Calculations on the (111) surface plane of cubic In1 Pd3 (space group Pm-3m, No. 221) (outermost layer In1 Pd3, subsurface In1 Pd3) with r2SCAN yield a vacuum work function of 4.79 eV.
With r2SCAN, we obtain for the (110) surface plane of tetragonal S1 V3 (space group I-42m, No. 121) (outermost layer V, subsurface 2 V) a vacuum work function of 3.49 eV.
With r2SCAN, we obtain for the (011) surface plane of orthorhombic Ag1 Cu7 (space group Pmmm, No. 47) (outermost layer Cu, subsurface Cu, Cu, Cu and Ag) a vacuum work function of 4.40 eV.
Calculations on the (110) surface of Ti6Co7Al16 (space group Fm-3m) (ending in 2 Al over 2 Ti) with r2SCAN yield a vacuum work function of 4.28 eV.
Calculations on the (101) surface plane of tetragonal ordered Zr0.5Ti1.5Cu (space group P4mm, No. 99) (outermost layer a half layer of Cu, subsurface 2 Ti) with r2SCAN yield a vacuum work function of 3.75 eV.
Calculations on the (001) surface of Zr2NiPdCu2In2 (space group P-4m2) (ending in half a plane of PdCu over ZrIn) with r2SCAN yield a vacuum work function of 4.29 eV.
With r2SCAN, we obtain for the (011) surface plane of orthorhombic N2 Sc1 Zr2 (space group Immm, No. 71) (outermost layer Zr, subsurface N) a vacuum work function of 3.58 eV.
Calculations on the (110) surface of Y5Pd2In4 (space group Pbam) (ending in half a plane of In over In, Y, 2 Y, Y, In, 2 In and Pd) with r2SCAN yield a vacuum work function of 3.84 eV.
Calculations on the (20-1) surface plane of monoclinic As3 Mo2 (space group C2/m, No. 12) (outermost layer As, subsurface As and Mo) with r2SCAN yield a vacuum work function of 5.33 eV.
Calculations on the (001) surface plane of monoclinic Ge1 Sc4 Te4 (space group C2/m, No. 12) (outermost layer Te, subsurface Sc) with r2SCAN+rVV10 yield a vacuum work function of 4.93 eV.
With r2SCAN, we obtain for the (10-10) surface plane of hexagonal In4 Pt3 Sr2 (space group P-62m, No. 189) (outermost layer PtIn, subsurface Sr) a vacuum work function of 3.22 eV.
Calculations on the (001) surface of Sr3AuSn3 (space group C2/m) (ending in SrAu over Sn) with r2SCAN yield a vacuum work function of 2.86 eV.
Calculations on the (311) surface plane of half-Heusler TaCoSn (outermost layer a half layer of Sn, subsurface Co) with r2SCAN yield a vacuum work function of 4.38 eV.
With r2SCAN, we obtain for the (111) surface plane of L12 ScGa3 (space group Pm-3m, No. 221) (outermost layer ScGa3, subsurface ScGa3) a vacuum work function of 4.27 eV.
With r2SCAN, we obtain for the (10-11) surface plane of MAX-phase Cr2GaN (outermost layer Cr, subsurface N) a vacuum work function of 3.97 eV.
Calculations on the (112) surface plane of tetragonal Au1 Sr1 Zn3 (space group I4mm, No. 107) (outermost layer Zn, subsurface SrZn2) with r2SCAN yield a vacuum work function of 3.42 eV.